Calculated properties

LAK on r2SCAN geometries predicts that a Ga atom (bonded to 5 O; 2.39 Å from the defect) at interstitial H (charge +1; as a hydroxyl; nearest metals Ga at 2.4 Å, In at 2.5 Å, Ga at 2.5 Å, In at 2.6 Å and In at 3.3 Å) in a-InGaO (In:Ga = 3:1) (remark: such values missed their lab check; a learned potential made the glass) has a ⁷¹Ga QCC (C_Q) of 15.6 MHz.